| compound | symmetry | system | theory | remark | Voronoi spin population of the atom [electrons] | s-orbital spin population in the atom's PAW sphere [electrons] | p contribution to the site's PAW-sphere spin magnetisation [electrons] | d-projected spin magnetization within the atom's PAW sphere [electrons] |
|---|---|---|---|---|---|---|---|---|
| diamond cubic Si | Fd-3m, No. 227 | technetium interstitial (Tc$_\text{i}$), charge 0, spin 1/2, about D2d symmetry, nucleus: Si with 4 Si at 2.35 to 2.39 Å and 1 Tc at 2.74 Å, 2.74 Å from the atom with the most spin, mean of 4 alike | hybrid DFT (HSE06) | sensitive to the k-mesh | 0.002 | -0.002 | -0.009 | 0.005 |